Simulation summary

formula; symmetry; system; functional; remark; ionization potential (IP) [eV]
Sn₃S₃Se₂Te; No. 8; sheet, 2 layers thick; HSE06+D3; doubtful; 6.09
InTlSe; No. 12; (1 0 0) surface plane, slab thickness = 10.8 Å; r²SCAN; -; 3.71